compound & symmetry & method & result \\
\hline
Ca3Bi2 & No. 164 & r²SCAN+rVV10 & electrons per atom (filled shells, Bi 6s) 1.8; band centre from the valence band top (filled shells, Bi 6s) -10.26 eV; electrons per atom (filled shells, Bi 6p) 5.0; band centre from the valence band top (filled shells, Bi 6p) -1.69 eV \\
Er3Os & Pnma & r2SCAN & colour CIELAB (L*) 77; colour CIELAB (a*) 0.00; colour CIELAB (b*) 1; colour CIELAB (C*) 1 \\